First-principles data

Compound & System & Method & Remark & Transition level above valence band of bixbyite In2O3 (0/-1) [eV] \\
\hline
H interstitial near the amorphous Al2O3/bixbyite In2O3(001) interface & 2.3 Å inside c-In2O3 (bixbyite) from interface #1, 1 O neighbours at charge +1, 2 In neighbours at charge -1 & HISS & one site in one model; a metastable level in HSE06; its depth differs with its charge; the same calculation in HSE06 missed its lab check & 2.12 \\